## CuLiO (Cmme)
DFT (LDA) results
electron effective mass m*: 0.53 m_0

## As2FeGaO6 (R3)
PBE+U results
electron effective mass m*: 1.78 m_0

## AlSc4BN6 (P3m1)
DFT (r2SCAN) results
electron effective mass m*: 0.35 m_0

## Si5GeN8 (Pm), +3% biaxial strain in the (001) plane
DFT-PBE results
electron effective mass m*: 0.45 m_0

## ordered SnS1.5Se0.5 (Pm), +1% (100) biaxial strain
PBE+D3 results
remark: doubtful
electron effective mass m*: 0.34 m_0

## In4GaP5 (Imm2)
DFT-PBEsol results
electron effective mass m*: 0.06 m_0

## Sn2Ge3SiN8 (Pm), +2% biaxial strain in the (001) plane
GLLB-SC results
electron effective mass m*: 0.22 m_0

## ordered Sn0.125Si0.875C (Cm), shear strain of +4.5% between the [001] and [010] directions
DFT (LDA) results
electron effective mass m*: 0.34 m_0